Calculated properties

## Y6Li2Cu10Sn3Ge9 (space group P2), far pair
vdW-DF2 results
remark: doubtful: it includes the strain energy of another functional's geometry
E$_{int}$ of the pair (< 0 for attraction): -0.139 eV

## Al$_3$SbAs$_2$ (space group Cmcm, No. 63)
MACE-MPA-0 (machine-learned potential) results
bulk modulus B: 72 GPa